GGA-PBEsol predicts that BiSb3Te6(010) in Cm, No. 8 (4.3 Å thin film) has an electron affinity χ of 4.06 eV. PBE0@PBE gives corundum-type In2O3(0001) (9.8 Å thin film) an electron affinity χ of 4.66 eV. Experimentally, In2O3 (Ia-3) has an electron affinity of 4.5 eV. GGA-PBEsol predicts that Cs2PdI6(100) in I4/mmm, No. 139 (13.3 Å thin film) has an electron affinity χ of 5.42 eV. r²SCAN predicts that WZ AlAs(10-10) (10.5 Å thin film) has an electron affinity χ of 3.69 eV. Experimentally, AlAs (zincblende, F-43m) has an electron affinity of 3.5 eV (298 K). optB86b-vdW predicts that a 2D sheet of PtSSe in C2/m, No. 12 (thickness of 2 layers) has an electron affinity χ of 4.88 eV. HSE06 gives the (11-20) surface of Al2NP in P3m1 (8.7 Å film) an electron affinity χ of 3.59 eV. HSE06@PBE gives 3C-SiC(110) in F-43m, No. 216 (H-passivated thin film, t = 7.7 Å) an electron affinity χ of 2.71 eV. HSE06 predicts that orthorhombic SrZrO3(100) in Pnma, No. 62 (5.9 Å thin film) has an electron affinity χ of 1.50 eV. HSE06@PBE predicts that a 2D sheet of HfZrPtS6 has an electron affinity χ of 4.66 eV. HSE06@PBE predicts that the (110) surface of fluorite-type SrCl2 in Fm-3m (22.0 Å film) has an electron affinity χ of 1.28 eV. GGA-PBE gives HInO2(100) in Pmn21, No. 31 (11.7 Å thin film) an electron affinity χ of 4.86 eV. GGA-PBEsol predicts that a neutral Se vacancy (next to 3 In) in a sheet of InGaSe2 (under +2% of biaxial strain in its plane, 36-atom cell) has an electron affinity χ of 4.60 eV.